{"compound": "4H-SiC", "space_group": "P63mc", "system": "B on Si's site next to Ga on Si's site, 4H polytype, charge -1, spin 1/2, on the hexagonal site of Si and the hexagonal site of Si, about C1 symmetry, nucleus: C with 3 Si at 1.85 to 1.87 Å and 1 Ga at 1.98 Å, 3.29 Å from the atom with the most spin", "method": "r2SCAN on HSE06 geometries", "remark": "in a test radical the isotropic part was over 25% off the all-electron value", "isotropic ¹³C hyperfine coupling a [MHz]": 10.1, "axial ¹³C hyperfine coupling b (A∥ = a + 2b) [MHz]": 7.02}